Calculated properties

Q: What does r2SCAN on HSE06 geometries give for Co on Hf's site in monoclinic HfO2 (space group P21/c) (charge 0, spin 5/2, about C1 symmetry, nucleus: Hf with 7 O at 2.04 to 2.24 Å, 3.78 Å from the atom with the most spin) (remark: a lower, rearranged state exists)?
A: The Voronoi spin population of the atom is 0.009 electrons.

Q: What does PBEsol on HSE06 geometries give for Ag on Si's site in diamond cubic Si (space group Fd-3m) (charge -2, spin 1/2, about C1 symmetry, nucleus: Ag with 4 Si at 2.40 to 2.44 Å, part of the defect, 2.44 Å from the atom with the most spin)?
A: The Voronoi spin population of the atom is 0.140 electrons.

Q: What does DD-PBE0 on HSE06 geometries give for P on Si's site next to a vacancy of N in beta-Si3N4 (space group P63/m) (charge +1, spin 1/2, on the N site with 3 Si at a mean 1.74 Å, about C1 symmetry, nucleus: Si with 3 N at 1.73 to 1.75 Å, 2.96 Å from the atom with the most spin) (remark: this charge is never the stable one)?
A: The Voronoi spin population of the atom is 0.194 electrons.

Q: What does DD-PBE0 on HSE06 geometries give for a vacancy of C next to a vacancy of Si in 4H-SiC (space group P63mc) (4H polytype, charge -1, spin 1/2, on the quasi-cubic site of C and the quasi-cubic site of Si, about Cs symmetry, nucleus: Si with 4 C at 1.84 to 1.90 Å, 1.84 Å from the atom with the most spin)?
A: The Voronoi spin population of the atom is 0.011 electrons.